Simulation summary

| crystal | space group | system | method | remark | result |
|---|---|---|---|---|---|
| the gas-phase dissociative electron attachment e⁻ + PMe2(NHMe) → PMe2 + NHMe⁻ | - | - | r2SCAN-D4//ωB97X-D3(BJ) | not checked against measurements | thermochemical threshold energy at 0 K 2.63 eV |
| β-Si3N4 | - | Ge incorporated on the N sublattice (Ge(N)), 3-fold Si-coordinated N site, mean distance 1.73 Å, total magnetic moment 0 μB for q = +3 and 1 μB for q = +2, metastable configuration for q = +3 | r²SCAN | one charge is never the lowest (negative U); one vibration describes it poorly; one charge would lose its carrier to a band; such barriers missed their lab check, and real ones can be far lower | classical capture barrier from the configuration-coordinate curves (hole capture at charge +2) 0.80 eV |
| wurtzite GaN doped with 25% B on the cation sites | - | stress-free, one Ga36B12N48 SQS, most favourable unconstrained ferroelectric reversal path identified in a cell of 48 f.u. | r2SCAN+rVV10 | not checked against measurements | switching barrier 92.1 meV per formula unit |
| amorphous InGaZnO4 cooled from the melt at 3 K/ps | - | O atom (bonded to 1 In, 1 Ga and 2 Zn at 1.86 to 2.22 Å), defect-free, melt-quenched sample 5 | r2SCAN with semicore states | such values missed their lab check; a learned potential made the glass | quadrupole coupling C_Q of ¹⁷O 1.93 MHz |
| isolated neutral Ba–Ta diatomic system | - | spin treatment: unrestricted, state: lowest found | scalar-relativistic MP2 | unlike r2SCAN's | net number of unpaired spins (1.3 Å apart) 1; net number of unpaired spins (1.8 Å apart) 1 |
| surface reaction CHCHCHCO* + O* ⟶ CCHCHCO* + OH* on the Rh(111) slab | - | - | r2SCAN+rVV10//rev-vdW-DF2 | the same calculation in rev-vdW-DF2 missed its lab check; the slab's lower magnetic state isn't used | activation barrier from the separately adsorbed reactants 1.36 eV |
| bare Mo(110) surface | - | tricarbonyl(trimethylenemethane)ruthenium adsorbed on a full inhibitor layer of 3-hexyne (bound by hexyne → C6H9* + ½ H2; 3.3 per nm²), supercell area of 1.54 nm² | transition-state theory on r2SCAN+rVV10 | not checked against measurements; with estimated vibrations | log10 of the rate constant of molecular desorption in s⁻¹ (150 °C) 12.9 |
| tetragonal perovskite BaTiO3 | - | Hf incorporated on the Ba sublattice (Hf(Ba)) | HSE06 | the perfect host is probably unstable at 0 K; spin-orbit coupling matters here, and is left out; less sure for a partly filled d or f shell; the host's gap is unsure | transition level above valence band (+2/+1) 3.34 eV; transition level below conduction band (+2/+1) 0.03 eV |
| second transition state in the aqueous oxidation of the Ge-Si bond of GeH2(SiH3)-SiH3 (a cluster model of SiGe) by HO2⁻ | - | no further explicit waters, etchant at 1 mol/L, multistep oxidation; at this point: Ge-O forms, Ge-Si breaks and O-O breaks | B3LYP-D4/C-PCM | - | Ge-Si distance (bond to the leaving group) 2.606 Å; magnitude of the imaginary frequency 401 cm-1; Ge-O distance (forming bond) 2.624 Å; angle between the forming bond and the bond to the leaving group 39 degrees |
| Ti2AlC | P63/mmc | H interstitial defect (H(i)), another low-energy site, H coordinated by 3 Ti, 3 Al and 1 C, 2.07 Å from the nearest ideal Ti lattice site | r²SCAN | - | shortest H-Ti distance 2.04 Å; shortest H-Al distance 2.21 Å; shortest H-C distance 2.33 Å |
| ZrO2:Y (6.25 cat%) in the monoclinic P21/c phase with compensating V_O on 1.56% of sites | - | epitaxially strained to the (001) plane of the polar phase at 0% biaxial strain, in its own lowest-energy orientation, single Zr30Y2O63 SQS | r2SCAN+rVV10 | not checked against measurements | shortest edge of the pseudocubic cell 5.076 Å; middle edge of the pseudocubic cell 5.281 Å; longest edge of the pseudocubic cell 5.310 Å |
| gaseous SiF(OH) | - | name: fluoro(hydroxo)silicon | binary-encounter-Bethe (BEB) theory on Hartree-Fock orbitals with an ωB97M-V threshold | not checked against measurements | electron-impact ionization rate coefficient (Maxwellian electrons, kT = 2 eV) 1.1e-16 m³/s; electron-impact ionization rate coefficient (Maxwellian electrons, kT = 3 eV) 8.9e-16 m³/s; electron-impact ionization rate coefficient (Maxwellian electrons, kT = 5 eV) 6e-15 m³/s; electron-impact ionization rate coefficient (Maxwellian electrons, kT = 10 eV) 3.3e-14 m³/s |
| pyrrole adsorbed on bare θ-TaN(0001), ending in Ta | - | adsorbed without dissociation, 1.12/nm² | r2SCAN+rVV10 | this method missed its lab check; the surface is metastable, as it has a lower form | adsorption energy (negative if bound) -3.82 eV |
| cubic zinc-blende AlN with 16.7% of the cations substituted by Mg and 16.7% by Hf | - | fully relaxed Al32Mg8Hf8N48 supercell, one special quasi-random structure | r2SCAN+rVV10 | not checked against measurements | energy relative to the wurtzite phase 58.7 meV per formula unit |
| gas-phase ligand exchange Ir(acac)(cod) + Si2H6 → IrH(cod) + CH3C(O)CHC(CH3)OSiH2SiH3 | - | acac: acetylacetonate, cod: 1,5-cyclooctadiene | transition-state theory with Eckart tunneling on PBE0-D3(BJ)//ωB97X-D3(BJ) | not checked against measurements | log10 of the rate constant in cm³ molecule⁻¹ s⁻¹ (100 °C, high-pressure limit) -30.1; log10 of the rate constant in cm³ molecule⁻¹ s⁻¹ (200 °C, high-pressure limit) -25.2; log10 of the rate constant in cm³ molecule⁻¹ s⁻¹ (300 °C, high-pressure limit) -22.6; log10 of the rate constant in cm³ molecule⁻¹ s⁻¹ (400 °C, high-pressure limit) -21.4 |
| isolated neutral Sr–Ir diatomic system | - | ΔE = E_pair − ΣE_atom, lowest electronic state identified | scalar-relativistic PBE0 | not checked against measurements; lacks spin-orbit coupling, which matters here | interaction energy (1.8 Å apart) 1.562 eV; interaction energy (2 Å apart) -1.100 eV; interaction energy (2.2 Å apart) -2.208 eV |
| 4H-SiC | P63mc | vacant C site complexed with F incorporated on the C sublattice (Va(C)–F(C)), 4H polytype, charge 0, spin 1/2, on the quasi-cubic site of C and the quasi-cubic site of C, about C1 symmetry, nucleus: C with 4 Si at 1.86 to 1.89 Å, 4.57 Å from the atom with the most spin | DD-PBE0 on HSE06 geometries | - | isotropic ¹³C hyperfine coupling a 25.7 MHz; axial ¹³C hyperfine coupling b (A∥ = a + 2b) 0.78 MHz; net spin on the atom (in its Voronoi cell) 0.012 electrons |
| TiAl | P4/mmm | freestanding 1.02-nm-thick (001)-oriented thin film, indices of the four-atom cell, 5 atomic layers, both faces Al-terminated, 300 K, current along [1-10] | r²SCAN | not checked against measurements | ballistic conductance per width 8.36 G₀/nm; ballistic conductance per cross-sectional area 0.637 ×10¹⁵ S/m²; ratio to the bulk's ballistic conductance per area 0.758; ratio to the bulk's conductivity (at the same constant relaxation time) 0.656 |
| the reaction IrF* → Ir* + F* on Ir(111) precovered with 7.8 O per nm² | - | 1.03 nm² cell | rev-vdW-DF2 | this method puts whole depositions too far uphill | reaction energy (each species adsorbed separately) 0.16 eV |
| CH3 adlayer/C49-TiSi2(021) (Si-terminated, a < c < b) | - | A = 1.36 nm² | rev-vdW-DF2 | not checked against measurements; the surface itself rearranges; at best metastable in rev-vdW-DF2; may be far too high, as forms that rebuild the surface were set aside | mean adsorption energy per adsorbate (negative if bound) (9.6 per nm²) -2.17 eV; mean adsorption energy per adsorbate (negative if bound) (11.1 per nm²) -1.97 eV; mean adsorption energy per adsorbate (negative if bound) (11.8 per nm²) -1.75 eV |
| NbCl5 adsorbed on Ru(0001), with a full layer of H in fcc hollows | - | coverage 0.99 per nm², intact | vdW-DF2 | not checked against measurements | adsorption energy (negative if bound) -0.48 eV |
| a-SiO2 slab with 4.1 surface OH per nm² | - | H2O adsorbed on a full inhibitor layer of (dimethylamino)trimethylsilane (bound by SiMe3(NMe2) + H* → SiC3H9* + C2H7N; 2.8 per nm²), supercell area of 1.45 nm² | HSE06-D3(BJ)//r2SCAN+rVV10 | r2SCAN+rVV10 missed its lab check on layers' densities and losses; one patch of a glass that a learned potential made; the slab has a lower form | molecular adsorption energy (negative if bound) -0.50 eV |
| O* + NH3* → OH* + NH2* on Si-terminated CoSi2(111) | - | - | RPBE//rev-vdW-DF2 | not checked against measurements | reaction energy (each species adsorbed separately) -0.51 eV |
| polar orthorhombic (Pca21) Hf0.5Zr0.5O2 | - | coherently strained (101) film, +1% biaxial, disorder represented by one Hf16Zr16O64 quasirandom cell, single ferroelectric domain, 1-axis long, 3-axis parallel to the fluorite-referenced polarization | r²SCAN | not checked against measurements | piezoelectric constant e33 -1.37 C/m²; piezoelectric constant e31 -2.16 C/m²; piezoelectric constant e32 -1.63 C/m²; piezoelectric constant e15 -0.33 C/m²; piezoelectric constant e24 0.70 C/m² |